When the gas-phase dissociative electron attachment e⁻ + SbOBr → SbBr⁻ + O is calculated with ωB97M-V//ωB97X-D3(BJ) (remark: not checked against measurements), the thermochemical threshold energy at 0 K is 2.66 eV.
When C2H6* → C2H5* + H* on the N-terminated ε-TaN(10-11) surface is calculated with rev-vdW-DF2, the C-H distance in the transition state (breaking bond) is 1.45 Å, the magnitude of the transition state's imaginary frequency (rigid slab) is 1006 cm-1, the net Bader charge on the adsorbate in the transition state is -0.37 e and the zero-point correction to the forward barrier is -0.14 eV.